Calculations on the reaction Ru(chd)(CO)2* → Ru(chd)(CO)* + CO* on Ru(0001) (chd: 1,3-cyclohexadiene) with optB88-vdW//rev-vdW-DF2 (remark: the same calculation in rev-vdW-DF2 missed its lab check) yield a transition-state energy relative to the adsorbed reactant of 0.23 eV.